Computed values

* KNaI2 (space group R-3m), (11-20) facet, 7.1 Å thick film: HSEsol electron affinity 1.83 eV
* Hg2ZnCdTe4 (space group I-42m): Stillinger-Weber (force field) polycrystalline shear modulus in the Voigt-Reuss-Hill approximation 17.16 GPa, modulus of elasticity (Hill average) 45.65 GPa, maximum zone-centre phonon frequency ω_max of the modelled cell 250.7 cm⁻¹, enthalpy of mixing ΔH_mix from the P-4m2 end members HgZnTe2 and HgCdTe2 0.675 meV/atom, Poisson's ratio (Hill) 0.331, v_L (polycrystal) 3.114 km s⁻¹